Formula & Space group & Functional & ΔE_f [eV/atom] \\
\hline
TlIrOsO6 & Imma & r2SCAN meta-GGA & -1.0 \\
orthorhombic TiPd2Au & Pmmn, #59 & r2SCAN meta-GGA & -0.6 \\
monoclinic HgCdS2 & P2_1/m, #11 & r2SCAN+rVV10 & -0.4 \\
IrAlSi & Pmn21 & r2SCAN meta-GGA & -0.7 \\
monoclinic Sr3Pt2Ga4 & C2/m, #12 & r2SCAN meta-GGA & -0.8 \\
orthorhombic Mg2GaAl2 & Cmmm, #65 & r2SCAN meta-GGA & 0.0 \\
orthorhombic La3Pd2Sn2 & Pbcm, #57 & r2SCAN meta-GGA & -0.9 \\
triclinic AgAu3Zn & P-1, #2 & r2SCAN meta-GGA & -0.1 \\